Simulation summary

Task: estimate the HSE06-D3(BJ)//r²SCAN+rVV10 result for the reaction Si-H* + Si(OEt)4 → Si-Si(OEt)3* + EtOH (ligand exchange on a hydrogen-ended surface) on H-saturated Si(100)-(2×1) dimer surface, one H per dimer atom (1.18 nm² cell) (remark: not checked against measurements).
Answer: E_ads before reaction (negative = bound) -0.71 eV, net reaction energy including product desorption, from separated reactants to separated products 0.40 eV, energy of reaction from isolated reactants to isolated products, at the best site identified 0.33 eV, reaction energy ΔE, separated reactants → adsorbed products (before desorption) 0.05 eV and desorption energy E_des (gaseous product) 0.35 eV

Q: What does RPBE//r²SCAN+rVV10 give for the reaction Si3H8(g) → Si2H5* + SiH3* (dissociative adsorption) at neighbouring atoms of two dimers in one row (bare Ge and bare Ge) on Si(001)-(2×1):H surface, apart from the reacting sites (2.36 nm² cell) (remark: not checked against measurements)?
A: The E_ads before reaction (negative = bound) is 0.14 eV and the ΔE_rxn from the separated reactants to the product is -1.37 eV.

Q: What does r²SCAN+rVV10 give for the reaction O-SiMe2(NMe2)* + MeOH → O-SiMe2(OMe)* + HNMe2 (co-reactant's ligand exchange; following O-H* + SiMe2(NMe2)2 → O-SiMe2(NMe2)* + HNMe2; the grafted Si is bonded to one O of the surface) on hydroxylated α-cristobalite SiO₂(101) with 4.9 single silanols per nm² (1.63 nm² cell) (remark: not checked against measurements)?
A: The E_ads before reaction (negative = bound) is -0.81 eV, the net reaction energy including product desorption, from separated reactants to separated products is -0.30 eV and the energy of reaction from isolated reactants to isolated products, at the best site identified is -0.42 eV.

Task: estimate the ωB97M-V//r²SCAN+rVV10 with a CCSD(T) cluster correction result for the reaction N-H* + Si2H6 → N-SiH3* + SiH4 (first ligand exchange) on β-Si₃N₄(0001) bearing 6.0 NH₂ groups and 6.0 NH groups per nm² (1.50 nm² cell) (remark: not checked against measurements).
Answer: E_ads before reaction (negative = bound) -0.42 eV, net reaction energy including product desorption, from separated reactants to separated products -0.80 eV, reaction energy ΔE, separated reactants → adsorbed products (before desorption) -1.06 eV and desorption energy E_des (gaseous product) 0.25 eV

Task: estimate the RPBE//r²SCAN+rVV10 result for the etch step (*Ge)2(*GeCl)GeCl + NH3(g) → (*Ge)2(*GeCl)Ge(NH2) + HCl(g) (NH3 replacing Cl) on (100) germanium with a 2×1 dimer reconstruction and every dimer atom singly Cl-terminated (1.28 nm² cell) (remark: not checked against measurements).
Answer: adsorption energy E_ads before reaction (negative = exothermic) 0.38 eV, reaction energy ΔEr (free reactants → free products) 0.58 eV, energy of the adsorbed products relative to the separated reactants 0.63 eV and desorption energy E_des of the volatile product -0.05 eV

Q: What does r²SCAN+rVV10 give for the etch step *NH + HBr(g) → Br (on 1 Al) + *NH-H (HBr splitting its H-Br bond) on (10-10) face of AlN with one F adsorbed on each topmost Al site and one H on each topmost N site (0.93 nm² cell) (remark: not checked against measurements)?
A: The adsorption energy E_ads before reaction (negative = exothermic) is -0.43 eV and the reaction energy ΔEr (product relative to isolated reactants) is 1.64 eV.

Task: estimate the rev-vdW-DF2//r²SCAN+rVV10 result for the reaction O-HfCl3* + H2O → O-HfCl2(OH)* + HCl (co-reactant's ligand exchange; following O-H* + HfCl4 → O-HfCl3* + HCl; the grafted Hf is bonded to one O and two OH of the surface) on hydroxyl-covered α-Al₂O₃(0001) surface bearing 15.3 bridging OH groups nm⁻² (1.37 nm² cell) (remark: not checked against measurements).
Answer: E_ads before reaction (negative = bound) -0.73 eV, net reaction energy including product desorption, from separated reactants to separated products 0.35 eV, reaction energy ΔE, separated reactants → adsorbed products (before desorption) -0.17 eV and desorption energy E_des (gaseous product) 0.53 eV